First-principles data

| Compound | Case | Method | Remark | Result |
|---|---|---|---|---|
| (101)-oriented α-cristobalite SiO2 with 4.9 single surface silanol groups per square nanometer | etch step (*CH2)SiF(CH3)2 + HF(g) + H2O(g) → *CH3 + H2O(g) + SiF2(CH3)2(g) (HF breaking the last Si-C back bond, with H2O as the proton's relay), periodic slab with a lateral area of 1.63 nm² | HSE06-D3(BJ)//r²SCAN+rVV10 | r2SCAN+rVV10 missed its lab check on barriers | activation barrier relative to the adsorbed reactants 2.10 eV; ΔE_TS vs. isolated reactants 0.84 eV; reverse barrier from the adsorbed products 2.88 eV |
| Ge(110) with a monolayer of H (one on each outermost Ge atom) | etch step (*Ge)(*GeH)Ge(OH)2 + H2O(g) + H2O(g) → (*Ge)Ge(OH)3 + *GeH2 + H2O(g) (H2O breaking the Ge-Ge chain bond, with a second H2O as the proton's relay; once the site has reacted with 1 H2O), periodic slab with a lateral area of 1.36 nm² | RPBE//r²SCAN+rVV10 | r2SCAN+rVV10 missed its lab check on barriers; a higher saddle may lie on the way; the saddle covers only a later part of the step | activation barrier relative to the adsorbed reactants 2.14 eV; ΔE_TS vs. isolated reactants 1.77 eV |
| Si(100)-(2×1), with one I on each dimer atom | etch step (*Si)2(*SiI)SiI + Br(g) → (*Si)2SiIBr + *SiI• (Br• breaking the Si-Si dimer bond), 1.18 nm² cell | HSE06-D3(BJ)//r²SCAN+rVV10 | this method missed its lab check on barriers; includes the strain of a crowded layer; semilocal DFT tends to lower or remove radicals' barriers | activation barrier relative to the adsorbed state 0.89 eV; E_a,rev (from an intermediate) 0.26 eV; overall activation barrier (maximum energy increase from any state to a subsequent one) 0.89 eV |